compound & symmetry & method & result \\
\hline
Fe3RhO6 & Pna21 & r²SCAN & average volume per atom 10.7 Å^3/atom \\
LiCoSbO4 & Imma & r²SCAN & mass per unit volume 5.41 g cm⁻³; energy relative to competing phases 78 meV atom⁻¹; cohesive energy per atom 4.48 eV per atom \\